tetragonal Fe$_2$ZrO$_4$ [#82] by DFT-r2SCAN → max. atomic moment 3.32 Bohr magnetons, magnetisation μ$_{0M}$ 0.00 T, ferromagnetic stabilization energy relative to the lowest competing magnetic order -30 meV per magnetic atom